Simulation summary

monoclinic GaAl2PSb2 (space group Cm); DFT (r2SCAN) (remark: doubtful); hole conductivity effective mass (directional harmonic mean): 0.203 m0
tetragonal AlGaTeSe4 (space group I-4); DFT (LDA); hole conductivity effective mass (directional harmonic mean): 0.837 m0; G_VRH: 24.47 GPa; modulus of elasticity (Hill average): 57.39 GPa; frequency of the highest optical mode at Γ in the computed cell: 378.1 cm⁻¹; Voigt-Reuss-Hill Poisson ratio ν_VRH: 0.172; longitudinal wave speed cL in a polycrystal: 3.411 km s⁻¹
monoclinic Sn4SSe7 (space group Cm), nanosheet, 1 layer; rVV10; hole conductivity effective mass (directional harmonic mean): 0.370 m0
monoclinic ScIn2AlGaN5 (space group Cm); DFT (r2SCAN) (remark: doubtful); hole conductivity effective mass (directional harmonic mean): 0.655 m0
Tl2O (space group R-3m); rev-vdW-DF2; hole conductivity effective mass (directional harmonic mean): 0.177 m0
monoclinic InGa5Al2As8 (space group C2); r2SCAN+rVV10; hole conductivity effective mass (directional harmonic mean): 0.160 m0; energy relative to the composition-weighted average of In3AlAs4 and Ga3AlAs4 in their I-42m forms: 7.631 meV per atom
orthorhombic CsKMg2SbAs (space group Imm2); DFT (PBEsol); hole conductivity effective mass (directional harmonic mean): 0.530 m0; G_VRH: 12.77 GPa; modulus of elasticity (Hill average): 31.47 GPa; frequency of the highest optical mode at Γ in the computed cell: 290.8 cm⁻¹; energy relative to the composition-weighted average of CsKMg2Sb2 and CsKMg2As2 in their P4mm forms: 8.707 meV per atom; Voigt-Reuss-Hill Poisson ratio ν_VRH: 0.232
tetragonal RbMgAgTe2 (space group I-4m2); SOGGA (remark: doubtful); hole conductivity effective mass (directional harmonic mean): 0.962 m0
monoclinic Mg4CdBeS3Te3 (space group Cm); DFT (r2SCAN) (remark: doubtful); hole conductivity effective mass (directional harmonic mean): 0.678 m0
monoclinic InGa3Al2N6 (space group C2); DFT (PBEsol); hole conductivity effective mass (directional harmonic mean): 0.459 m0; G_VRH: 97.42 GPa; modulus of elasticity (Hill average): 247.9 GPa; Voigt-Reuss-Hill Poisson ratio ν_VRH: 0.272; Vickers hardness (empirical model): 14.71 GPa
trigonal Mg2CdHgSe4 (space group P3m1); DFT (r2SCAN); hole conductivity effective mass (directional harmonic mean): 0.287 m0
VFe4AlSi2 (space group R-3m); MVS (remark: doubtful: the gap is so narrow that the bands may be inverted); hole conductivity effective mass (directional harmonic mean): 0.280 m0
orthorhombic Ga2Al3PAs4 (space group Imm2); DFT (PBEsol); hole conductivity effective mass (directional harmonic mean): 0.210 m0; G_VRH: 42.27 GPa; modulus of elasticity (Hill average): 106.5 GPa; Voigt-Reuss-Hill Poisson ratio ν_VRH: 0.260; Vickers hardness (empirical model): 6.383 GPa
monoclinic YAgSn2S4 (space group P2/m); DFT (PBEsol) (remark: doubtful); hole conductivity effective mass (directional harmonic mean): 0.253 m0
hexagonal PbAt2 (space group P63mc), nanosheet, 1 layer; rVV10; hole conductivity effective mass (directional harmonic mean): 1.036 m0
monoclinic Ba2SrIn2As2P2 (space group Cm); DFT (PBEsol) (remark: doubtful: the gap is so narrow that the bands may be inverted); hole conductivity effective mass (directional harmonic mean): 0.531 m0
trigonal KMgSbBr6 (space group P312); DFT (PBEsol) (remark: doubtful); hole conductivity effective mass (directional harmonic mean): 5.909 m0
LuSc2CuO6 (space group P-1); DFT (r2SCAN) (remark: doubtful); hole conductivity effective mass (directional harmonic mean): 1.334 m0
triclinic LiCN4H2O (space group P-1), nanosheet, 2 layers; r2SCAN+D3(BJ) (remark: doubtful); hole conductivity effective mass (directional harmonic mean): 7.847 m0
tetragonal Cs2NiCl5 (space group I4mm); DFT (PBEsol); hole conductivity effective mass (directional harmonic mean): 1.882 m0; G_VRH: 5.92 GPa; modulus of elasticity (Hill average): 15.17 GPa; elastic stiffness constant C11: 17.50 GPa; elastic stiffness constant C12: 6.85 GPa; elastic stiffness constant C13: 9.22 GPa
tetragonal BeAg2I4 (space group I-42m); DFT (PBEsol); hole conductivity effective mass (directional harmonic mean): 0.540 m0; G_VRH: 7.04 GPa; modulus of elasticity (Hill average): 18.67 GPa; elastic stiffness constant C11: 23.57 GPa; elastic stiffness constant C12: 11.33 GPa
tetragonal MgZn2SSe2 (space group I-4m2); DFT (LDA); hole conductivity effective mass (directional harmonic mean): 0.329 m0
cubic BeZn3S4 (space group P-43m); DFT (PBEsol); hole conductivity effective mass (directional harmonic mean): 0.453 m0; G_VRH: 40.21 GPa; modulus of elasticity (Hill average): 103.9 GPa; elastic stiffness constant C11: 117.4 GPa; elastic stiffness constant C12: 65.86 GPa; elastic stiffness constant C44: 54.19 GPa
InAl2As2Sb (space group I-4m2); r2SCAN+D4+SOC; hole conductivity effective mass (directional harmonic mean): 0.169 m0
Ag2ZnSiS4 (space group Pmn21); DFT (PBEsol); hole conductivity effective mass (directional harmonic mean): 1.082 m0; G_VRH: 22.33 GPa; modulus of elasticity (Hill average): 60.65 GPa; Voigt-Reuss-Hill Poisson ratio ν_VRH: 0.358; longitudinal wave speed cL in a polycrystal: 4.731 km s⁻¹
InAl3As2Sb2 (space group P3m1); HSE03 (remark: doubtful: the gap is so narrow that the bands may be inverted); hole conductivity effective mass (directional harmonic mean): 0.193 m0
orthorhombic NaLi2Sc6Nb3N12 (space group Fmm2); hybrid DFT (HSE06); hole conductivity effective mass (directional harmonic mean): 1.102 m0; energy relative to the composition-weighted average of LiSc2NbN4 and NaSc2NbN4 in their Fmm2 forms: 0.018 meV per atom
monoclinic Cd8S6TeSe (space group Pm); DFT (r2SCAN); hole conductivity effective mass (directional harmonic mean): 0.338 m0; median photon energy hν for optical transitions: 5.692 eV; energy relative to the composition-weighted average of Cd4S3Te and Cd4S3Se in their R3m forms: 0.409 meV per atom
trigonal CsRb2Na15As6 (space group P31m); TASK; hole conductivity effective mass (directional harmonic mean): 0.978 m0; median photon energy hν for optical transitions: 4.761 eV
monoclinic CuSbSeTe (space group C2/m); rev-vdW-DF2 (remark: doubtful: the gap is so narrow that the bands may be inverted); hole conductivity effective mass (directional harmonic mean): 0.447 m0
rhombohedral Pb2CdSnSe4 (space group R3m); DFT (r2SCAN); hole conductivity effective mass (directional harmonic mean): 0.251 m0
monoclinic HfZrTiPtS8 (space group P2/m); r2SCAN+D3(BJ); hole conductivity effective mass (directional harmonic mean): 0.838 m0; median photon energy hν for optical transitions: 3.260 eV